Simulation summary

HSE06-D3(BJ)//r²SCAN+rVV10 run on H-covered AlN(0001)-2×2 with N adatoms, neutral As atom on N's site, 1.00 nm² supercell (remark: includes a rearrangement of the surface; its k-points omit Γ, so the gap may be too wide) finished: calculated gap of the thin slab with its surface states (with As in an adatom's place) = 4.06 eV, highest occupied level of the slab (with As in an adatom's place, relative to vacuum) = -6.12 eV, lowest unoccupied level of the slab (with As in an adatom's place, relative to vacuum) = -2.05 eV, calculated gap of the thin slab with its surface states (with As in the second atomic layer) = 4.76 eV, highest occupied level of the slab (with As in the second atomic layer, relative to vacuum) = -6.40 eV, lowest unoccupied level of the slab (with As in the second atomic layer, relative to vacuum) = -1.64 eV
HSE06-D3(BJ)//r²SCAN+rVV10 run on bare monoclinic-phase HfO2(-111), reaction GaMe3 → GaMe2* + Me* (dissociative adsorption), 1.31 nm² supercell finished: calculated gap of the thin slab with its surface states (before the step) = 5.62 eV, highest occupied level of the slab (before the step, relative to vacuum) = -7.56 eV, lowest unoccupied level of the slab (before the step, relative to vacuum) = -1.94 eV, calculated gap of the thin slab with its surface states (with the products adsorbed) = 4.21 eV
HSE06-D3(BJ)//r²SCAN+rVV10 run on amorphous SiO2 with 4.1 × 10¹⁴ OH groups/cm², reaction O-H* + O-P(NMe2)2* → (O)2P(NMe2)* + HNMe2 (later ligand exchange; following O-H* + P(NMe2)3 → O-P(NMe2)2* + HNMe2; the grafted P is bonded to one O of the surface), 1.45 nm² supercell (remark: one patch of a glass that a learned potential made) finished: calculated gap of the thin slab with its surface states (before the step) = 5.41 eV, highest occupied level of the slab (before the step, relative to vacuum) = -6.33 eV, lowest unoccupied level of the slab (before the step, relative to vacuum) = -0.92 eV, calculated gap of the thin slab with its surface states (at the transition state) = 4.43 eV, calculated gap of the thin slab with its surface states (after the step, with any gaseous product gone) = 5.67 eV, highest occupied level of the slab (after the step, with any gaseous product gone, relative to vacuum) = -7.00 eV
HSE06-D3(BJ)//r²SCAN+rVV10 run on (110) surface of germanium with every outermost atom terminated by a single fluorine atom, etch step (*Ge)(*GeF)GeF2 + HF(g) → (*Ge)GeF3 + *GeHF (HF breaking the Ge-Ge chain bond; once the site has reacted with 1 F2), 1.36 nm² surface cell (remark: its k-points omit Γ, so the gap may be too wide) finished: calculated gap of the thin slab with its surface states (before the step) = 2.37 eV, highest occupied level of the slab (before the step, relative to vacuum) = -7.92 eV, lowest unoccupied level of the slab (before the step, relative to vacuum) = -5.55 eV, calculated gap of the thin slab with its surface states (at the transition state) = 1.55 eV, calculated gap of the thin slab with its surface states (with the products adsorbed) = 2.37 eV
HSE06-D3(BJ)//r²SCAN+rVV10 run on bromine-passivated Si(100)-2×1 surface with one bromine atom on each dimer atom, etch step (*Si)2SiBr2 + F2(g) → (*Si)SiBr2F + *SiF (F2 breaking the Si-Si back bond; once the site has reacted with 1 Br2), 1.18 nm² surface cell (remark: includes the strain of a crowded layer; its k-points omit Γ, so the gap may be too wide; one ligand starts as a bridge to another atom; other bonds change too) finished: calculated gap of the thin slab with its surface states (after the step, with any gaseous product gone) = 2.08 eV, highest occupied level of the slab (after the step, with any gaseous product gone, relative to vacuum) = -6.28 eV, lowest unoccupied level of the slab (after the step, with any gaseous product gone, relative to vacuum) = -4.20 eV
HSE06-D3(BJ)//r²SCAN+rVV10 run on a-Si3N4 (NH2 areal density = 4.3 nm⁻², NH areal density = 4.3 nm⁻²), etch step (*N)2(*NH)Si(OH) + H2O(g) → (*N)2Si(OH)2···*NH2 (H2O adding across the Si-N back bond (to *NH), with a neighbouring group of the surface as the proton's relay), Si with O at 1.64 Å and N at 1.71, 1.79 and 1.86 Å in the initial state, 1.16 nm² per cell (remark: one patch of a glass that a learned potential made; one site of one small amorphous model; the surface is metastable, as it has a lower form) finished: calculated gap of the thin slab with its surface states (before the step) = 4.48 eV, highest occupied level of the slab (before the step, relative to vacuum) = -5.35 eV, lowest unoccupied level of the slab (before the step, relative to vacuum) = -0.87 eV
HSE06-D3(BJ)//r²SCAN+rVV10 run on otherwise adsorbate-free AlN(10-10), reaction In(CH3)2* → InCH3* + CH3* (decomposition of an adsorbed fragment; the group's CH3 moves to a surface Al atom that is three or more bonds from its site, and its In atom bonds to a surface N atom that is two bonds from its site) at two bonded surface atoms (Al-H and N-In(CH3)2), 1.23 nm² supercell (remark: its k-points omit Γ, so the gap may be too wide; the saddle may be that of another motion) finished: calculated gap of the thin slab with its surface states (at the transition state) = 4.00 eV
HSE06-D3(BJ)//r²SCAN+rVV10 run on Si0.5Ge0.5(100)-(2×1), with one F on each dimer atom, etch step H(g) → H (on the site's neighbour Si), with the surface's Si-Si parted (the first reaction of H• near the Si-Si back bond of (*Ge)(*GeF)(*Si)SiF), near the site: one Si that starts bonded to Si at 2.35, Si at 2.36, Si at 2.37 and Ge at 2.40 Å, 1.22 nm² cell (remark: its k-points omit Γ, so the gap may be too wide; one random arrangement of the alloy) finished: calculated gap of the thin slab with its surface states (before the step) = 1.82 eV, highest occupied level of the slab (before the step, relative to vacuum) = -7.38 eV, lowest unoccupied level of the slab (before the step, relative to vacuum) = -5.55 eV, calculated gap of the thin slab with its surface states (with the products adsorbed) = 1.08 eV
HSE06-D3(BJ)//r²SCAN+rVV10 run on bare In0.5Ga0.5As(110), etch step *AsH2 + *AsH → *As + AsH3(g) (AsH3 forming from AsH2 and a neighbouring AsH; once the site has reacted with 3 HBr), 1.46 nm² cell (remark: its k-points omit Γ, so the gap may be too wide; the alloy is an ordered stand-in; the product's form varies between like surfaces) finished: calculated gap of the thin slab with its surface states (after the step, with any gaseous product gone) = 1.99 eV, highest occupied level of the slab (after the step, with any gaseous product gone, relative to vacuum) = -6.42 eV, lowest unoccupied level of the slab (after the step, with any gaseous product gone, relative to vacuum) = -4.43 eV
r²SCAN+rVV10 run on GaP(001)-(2×4) with mixed dimers and no other adsorbates, reaction Cl* + H* → HCl(g) (recombinative desorption) at the two atoms of one dimer (Ga-Cl and P-H), 2.36 nm² supercell (remark: its k-points omit Γ, so the gap may be too wide) finished: calculated gap of the thin slab with its surface states (before the step) = 1.47 eV, calculated gap of the thin slab with its surface states (after the step, with any gaseous product gone) = 1.48 eV
HSE06-D3(BJ)//r²SCAN+rVV10 run on amorphous Ta2O5 with a surface OH concentration of 4.7 × 10¹⁴ cm⁻², etch step *Ta + *OH + HF(g) + H2O(g) → *Ta-F + H2O(g) + H2O(g) (HF turning OH into H2O, with H2O as the proton's relay), at a site with one Ta that starts bonded to O at 1.88, O at 1.89, O at 1.90, O at 1.91 and O at 2.05 Å, 1.27 nm² cell (remark: one patch of a glass that a learned potential made; the surface is metastable, as it has a lower form) finished: calculated gap of the thin slab with its surface states (before the step) = 4.80 eV, highest occupied level of the slab (before the step, relative to vacuum) = -7.42 eV, lowest unoccupied level of the slab (before the step, relative to vacuum) = -2.62 eV, calculated gap of the thin slab with its surface states (after the step, with any gaseous product gone) = 4.78 eV, highest occupied level of the slab (after the step, with any gaseous product gone, relative to vacuum) = -7.83 eV, lowest unoccupied level of the slab (after the step, with any gaseous product gone, relative to vacuum) = -3.04 eV
HSE06-D3(BJ)//r²SCAN+rVV10 run on diamond(100)-(2×1), with one F on each dimer atom, etch step (*C)2(*CF)CF + HF(g) → (*C)(*CF)CF2 + *CH (HF breaking the C-C back bond), 1.01 nm² cell (remark: its k-points omit Γ, so the gap may be too wide) finished: calculated gap of the thin slab with its surface states (before the step) = 4.50 eV, highest occupied level of the slab (before the step, relative to vacuum) = -9.37 eV, lowest unoccupied level of the slab (before the step, relative to vacuum) = -4.86 eV, calculated gap of the thin slab with its surface states (at the transition state) = 3.83 eV, calculated gap of the thin slab with its surface states (with the products adsorbed) = 4.42 eV
HSE06-D3(BJ)//r²SCAN+rVV10 run on 4H-SiC(000-1), with one H on each top C atom, etch step H2O2(g) → H2O (near the surface, with no covalent bond to it) + O (on the site's neighbour Si and a further C), with the surface's Si-C parted (the first reaction of H2O2 near the C-Si back bond of (*Si)3CH), 0.98 nm² cell (remark: a structure isn't fully relaxed; on the hexagonally stacked one of this polytype's two terraces) finished: calculated gap of the thin slab with its surface states (at the transition state) = 1.47 eV
HSE06-D3(BJ)//r²SCAN+rVV10 run on H-covered AlN(000-1), neutral Sb atom on N's site, H on three top atoms in four, 1.00 nm² cell (remark: includes a rearrangement of the surface; its k-points omit Γ, so the gap may be too wide) finished: calculated gap of the thin slab with its surface states (with Sb in the top atomic layer (a covered site)) = 3.42 eV, highest occupied level of the slab (with Sb in the top atomic layer (a covered site), relative to vacuum) = -4.51 eV, lowest unoccupied level of the slab (with Sb in the top atomic layer (a covered site), relative to vacuum) = -1.09 eV, calculated gap of the thin slab with its surface states (with Sb in the top atomic layer (a threefold site)) = 3.75 eV, highest occupied level of the slab (with Sb in the top atomic layer (a threefold site), relative to vacuum) = -4.78 eV, lowest unoccupied level of the slab (with Sb in the top atomic layer (a threefold site), relative to vacuum) = -1.04 eV
HSE06-D3(BJ)//r²SCAN+rVV10 run on bare monoclinic ZrO2(001), etch step *ZrBr + HBr(g) → *ZrBr-Br + H (on 1 O), where Br is shared with Zr (HBr splitting its H-Br bond; once the site has reacted with 1 HBr), 1.07 nm² cell (remark: the saddle may be that of another motion; the surface is metastable, as it has a lower form) finished: calculated gap of the thin slab with its surface states (at the transition state) = 4.70 eV
HSE06-D3(BJ)//r²SCAN+rVV10 run on fluorinated bixbyite Y2O3(111), with 3.1 bridging F per nm², etch step *YF + *O + HF(g) + HF(g) → *YF-F + *O-H + HF(g) (HF splitting its H-F bond over YF and O, with a second HF as the proton's relay), at a site with one Y that starts bonded to O at 2.21, O at 2.27, O at 2.30, O at 2.32, O at 2.34 and F at 2.40 Å, 1.94 nm² cell finished: calculated gap of the thin slab with its surface states (before the step) = 5.15 eV, highest occupied level of the slab (before the step, relative to vacuum) = -6.79 eV, lowest unoccupied level of the slab (before the step, relative to vacuum) = -1.63 eV, calculated gap of the thin slab with its surface states (after the step, with any gaseous product gone) = 5.19 eV, highest occupied level of the slab (after the step, with any gaseous product gone, relative to vacuum) = -7.04 eV, lowest unoccupied level of the slab (after the step, with any gaseous product gone, relative to vacuum) = -1.84 eV
HSE06-D3(BJ)//r²SCAN+rVV10 run on hydroxylated α-Al2O3(0001) surface bearing 15.3 bridging OH per nm², reaction O-H* + GeMe4 → O-GeMe3* + CH4 (first ligand exchange), 1.37 nm² supercell finished: calculated gap of the thin slab with its surface states (before the step) = 5.66 eV, highest occupied level of the slab (before the step, relative to vacuum) = -6.32 eV, lowest unoccupied level of the slab (before the step, relative to vacuum) = -0.67 eV, calculated gap of the thin slab with its surface states (at the transition state) = 3.79 eV, calculated gap of the thin slab with its surface states (after the step, with any gaseous product gone) = 4.46 eV, highest occupied level of the slab (after the step, with any gaseous product gone, relative to vacuum) = -5.16 eV
r²SCAN+rVV10 run on clean AlAs(001)-c(4×4)β, reaction As4(g) → As4* (adsorption of a growth species), 1.28 nm² cell (remark: its k-points omit Γ, so the gap may be too wide) finished: calculated gap of the thin slab with its surface states (before adsorption) = 1.17 eV, calculated gap of the thin slab with its surface states (with the molecule adsorbed) = 1.17 eV
HSE06-D3(BJ)//r²SCAN+rVV10 run on bare wurtzite ZnO(10-10), reaction SiH2Cl2 → SiH2Cl* + Cl* (dissociative adsorption), 1.34 nm² supercell finished: calculated gap of the thin slab with its surface states (before the step) = 2.51 eV, highest occupied level of the slab (before the step, relative to vacuum) = -6.73 eV, lowest unoccupied level of the slab (before the step, relative to vacuum) = -4.22 eV
HSE06-D3(BJ)//r²SCAN+rVV10 run on bare rutile SnO2(110), etch step *SnBr2 + HBr(g) → *SnBr2-Br + H (on 1 O) (HBr splitting its H-Br bond; once the site has reacted with 2 HBr), 1.29 nm² cell (remark: sensitive to the slab's thickness) finished: calculated gap of the thin slab with its surface states (before the step) = 1.90 eV, highest occupied level of the slab (before the step, relative to vacuum) = -8.02 eV, lowest unoccupied level of the slab (before the step, relative to vacuum) = -6.12 eV
r²SCAN+rVV10 run on clean GaSb(110) surface, etch step CH3Cl(g) → CH3 (on 1 Sb) + Cl (on 1 Ga) (CH3Cl breaking its C-Cl bond), 1.58 nm² surface cell (remark: its k-points omit Γ, so the gap may be too wide) finished: calculated gap of the thin slab with its surface states (before the step) = 1.33 eV, calculated gap of the thin slab with its surface states (at the transition state) = 1.30 eV, calculated gap of the thin slab with its surface states (with the products adsorbed) = 1.25 eV
HSE06-D3(BJ)//r²SCAN+rVV10 run on GeO2(110) (rutile, P4_2/mnm, clean surface), etch step ClF3(g) → ClF2 (on 1 O) + F (on 1 Ge) (ClF3 breaking its Cl-F bond), 1.07 nm² surface cell (remark: sensitive to the slab's thickness) finished: calculated gap of the thin slab with its surface states (before the step) = 3.49 eV, highest occupied level of the slab (before the step, relative to vacuum) = -9.18 eV, lowest unoccupied level of the slab (before the step, relative to vacuum) = -5.68 eV, calculated gap of the thin slab with its surface states (with the products adsorbed) = 3.54 eV